Hf2CN (space group P4/mmm) by PW91 (remark: doubtful: it includes the strain energy of another functional's geometry) -> enthalpy of mixing ΔH_mix from the Fm-3m end members HfN and HfC -66.73 meV/atom